Simulation summary

Ru(0001)-(2×2) with 0.25 ML of O in hcp sites, surface Ru atom (bonded to O and 9 Ru, and to O of the adsorbate; 1.1 Å below the adsorbate-free surface's top heavy atom) beside intact adsorbed Si(nPr)(OMe)3, surface coverage 0.57 nm⁻² | RPBE ΔSCF on r²SCAN+rVV10 geometries (remark: its lab check passed, but had no case like this) | core-level Ru 3d5/2 binding energy (from the Fermi level, calibrated to one measured line) 280.15 eV | core-level Ru 3d5/2 binding-energy shift (relative to the substrate's own line) 0.15 eV
wurtzite GaN (P63mc), Al on Ga's site next to interstitial Be, charge +2, Cs symmetry, atom: the defect's Al, with 4 N and 1 Be as neighbours | r2SCAN meta-GGA (remark: further local modes may be missing) | single-atom (Einstein) wavenumber (stiffest axis, with all other atoms held) 538 cm-1 | single-atom (Einstein) wavenumber (middle axis, with all other atoms held) 492 cm-1 | single-atom (Einstein) wavenumber (softest axis, with all other atoms held) 370 cm-1
Cl-terminated α-cristobalite SiO2(101) (4.9 Cl nm⁻²), etch step (*O)3SiCl + HF(g) → (*O)2SiClF + *OH (HF breaking the Si-O back bond), A_cell = 1.63 nm² | r²SCAN+rVV10 | highest occupied level of the slab (before the step, relative to vacuum) -8.57 eV | lowest unoccupied level of the slab (before the step, relative to vacuum) -1.77 eV | change in the cell's outward dipole (at the transition state, from the surface before the step) -0.09 e Å
O-vacancy defect with NH added, near the a-HfO2/a-InGaZn4O7 heterointerface, 0.6 Å into the a-InGaZn4O7 from interface 1 | HSE06 hybrid DFT (remark: one site in one model; one charge is only metastable; the glass itself may hold the carrier; the passivant doesn't stay bonded at the defect; includes a wider rearrangement of the stack; this method missed its lab check) | transition level above valence band of amorphous InGaZn4O7 (+4/+3) 2.65 eV
solid Hf(C15H39N4Si3)(NHtBu) (C15H39N4Si3 has SMILES C[Si](C)(C)[N-]CCN(CC[N-][Si](C)(C)C)CC[N-][Si](C)(C)C), molecular crystal, space group Cc, 2 formula units per primitive cell, hypothetical packing copied from the Zr analogue, an ordered model of a disordered crystal | r²SCAN+rVV10//rev-vdW-DF2 (remark: the same calculation in rev-vdW-DF2 missed its lab check on differences between like compounds; melting and decomposition are ignored) | log10 of the vapor pressure in Pa (25 °C) -6.3 | log10 of the vapor pressure in Pa (150 °C) 0.7 | log10 of the vapor pressure in Pa (200 °C) 2.5 | log10 of the vapor pressure in Pa (250 °C) 3.9 | sublimation temperature at a vapor pressure of 1 Torr 463 K
single tin adatom on the hydrogen-terminated (111) surface of silicon (one hydrogen atom per top-layer atom) | transition-state theory on HSE06//r²SCAN+rVV10 with r²SCAN+rVV10's prefactor (remark: the same calculation in r2SCAN+rVV10 missed its lab check on barriers; it has partly or wholly broken a bond of the surface; assumes that the spin changes freely along the path) | rate per path of hopping in the easiest direction (25 °C) 0.00089 s⁻¹ | rate per path of hopping in the easiest direction (100 °C) 1.3 s⁻¹ | rate per path of hopping in the easiest direction (250 °C) 5500 s⁻¹ | rate per path of hopping in the easiest direction (400 °C) 560000 s⁻¹
hydroxylated m-HfO2(-111) surface (OH coverage: 2.3 nm⁻² terminal, 2.3 nm⁻² bridging), band of the Hf-O stretch of O bonded to two Hf and Ru (mixed with the antisymmetric Hf-O stretch of O bonded to three Hf and Ru; Ru-O stretch of O bonded to two Hf and Ru; the higher in wavenumber of 2 such; one mode per cell) at the reacting site after the step O-H* + RuCp2 → O-Ru(C5H5)* + CpH, 1.3 nm² per periodic cell | DFT (PBEsol) (remark: the product may have lower forms) | mean length of the stretching bonds 2.045 Å
reaction Ni(tmeda)Cl2* → Ni(CH3N(CH2)CH2CH2N(CH3)CH3)Cl2* + H* on Ni/Si-terminated NiSi(111) precovered with 2.6 H per nm², 1.54 nm² cell, tmeda: tetramethylethylenediamine | harmonic transition-state theory on rev-vdW-DF2 (remark: this method missed its lab check on clean surfaces' barriers; only an estimate, as no saddle converged; may be too fast, as any rise to the separated fragments isn't counted) | log10 of the reaction probability per collision from the gas (300 °C, if the layer doesn't block it) -6.7
thermal ALD of Ir on Ir(111) using Ir(CH2CHCH2)(CO)3 and CH3CH(CH3)OH, doses: 10 Pa for 2 s then 100 Pa for 10 s, with 5 s purges | a mean-field microkinetic model on optB88-vdW//rev-vdW-DF2 (worse than guessing on published processes) (remark: this model missed its lab check; the model has no sink for the precursor's carbon, so any that stays limits growth; no growth of Ir, with solid C favoured; that may be false, as this functional puts deposition too far uphill; a gap in growth may be false, as a full layer can jam in the model) | net Ir growth per cycle (200 °C) 0.14 atoms/nm²
SiC (F-43m), substitutional Nb on the Si site at the C core of the Lomer edge dislocation, Burgers vector 1/2⟨110⟩, line along ⟨110⟩, glide plane (001), core structure: 5/7 ring, one defect per 12.3 Å of line | dielectric-dependent r²SCAN hybrid on r²SCAN geometries (remark: the same calculation in r2SCAN missed its lab check in Si; the crystal between the cell's cores is strongly sheared) | binding energy to the dislocation (positive if they attract, charge +1) 1.37 eV
anatase cell of 16 TiO2 units with 3 V and 1 Li occupying Ti positions, most stable of the configurations tested, unstressed, P1 space group | r²SCAN+rVV10 (remark: not checked against measurements) | share of O in the valence band edge 0.98 | share of V in the conduction band edge 0.51 | share of Ti in the conduction band edge 0.34 | share of O in the conduction band edge 0.15
single Pt adatom at a close-packed step of Rh(100) | DFT (PBEsol) | distance to the nearest Rh atom (at the step's foot) 2.57 Å | Bader charge (at the step's foot) -0.26 e | magnitude of its Hirshfeld spin moment (at the step's foot) 0.00 μB
the reaction CH3CH(CH3)OH* → CH3CH(CH3)O* + H* on Mo(110) precovered with 8.0 Cl per nm², 1.12 nm² cell | r²SCAN+rVV10//rev-vdW-DF2 (remark: the same calculation in rev-vdW-DF2 missed its lab check on clean surfaces' barriers) | energy of the transition state less that on the clean surface, both relative to the gas 1.01 eV
WCl5 adsorbed at the bare (110) facet of In0.5Ga0.5As, molecular adsorbate, areal density 0.69 nm⁻² | r²SCAN+rVV10 (remark: the gap nearly closes, so it's sensitive to the cell and method; the alloy is an ordered stand-in) | deformation energy of the surface 0.40 eV | deformation energy of the adsorbate 1.07 eV | interaction energy of the deformed adsorbate and surface -3.33 eV | nonlocal dispersion term of the adsorption energy -0.54 eV | zero-point energy change on adsorption 0.01 eV | highest harmonic wavenumber of the adsorbate 383 cm-1
wurtzite ZnO (P6_3mc), Na–Na complex (Na_Zn–Na_Zn), charge -1, spin 1/2, about Cs symmetry, nucleus: O with 3 Zn at 1.92 to 1.93 Å and 1 Na at 2.19 Å, 3.3 Å from the atom with the most spin | HSE06 hybrid DFT | principal ¹⁷O hyperfine value (smallest in size) 1.07 MHz | principal ¹⁷O hyperfine value (middle in size) 1.17 MHz | principal ¹⁷O hyperfine value (largest in size) -12.4 MHz | core-polarization part of the isotropic ¹⁷O hyperfine coupling 3.72 MHz
HfO2 (amorphous) on WS2 (monolayer), O atom (bonded to 2 Hf at 1.94 to 1.99 Å with an angle of 107°; 2.5 Å from the defect's centre; 1.1 Å into the amorphous HfO2 from the interface) at an O vacancy (charge 0; 3.2 Å into the amorphous HfO2 from the interface) in a stack | HSE06 ΔSCF on HSE06+D3(BJ) geometries (remark: atoms' shifts narrowly missed their lab check; one small model of the interface) | core-level O 1s binding-energy shift (relative to the same atom without the defect) -0.01 eV